## Pu-Pt compound PuPt2 (space group Fd-3m)
DFT-r2SCAN results
ω_p: 3.33 eV
rms Fermi velocity ⟨v_F²⟩^(1/2): 3.00 ×10⁵ m/s
ρ_0 × λ: 16.5 ×10⁻¹⁶ Ω m²
spin polarization P of the electric current: -21 %

## Ca-Ni-Cu-Al compound CaNiCuAl (space group R3m)
DFT-r2SCAN results
ω_p: 5.79 eV
rms Fermi velocity ⟨v_F²⟩^(1/2): 6.77 ×10⁵ m/s
ρ_0 × λ: 10.8 ×10⁻¹⁶ Ω m²
lowest Drude plasma frequency: 3.36 eV
Drude plasma energy (maximum over directions): 6.69 eV
product of bulk resistivity and mean free path (ρ_0λ) along the optimal axis: 8.31 ×10⁻¹⁶ Ω m²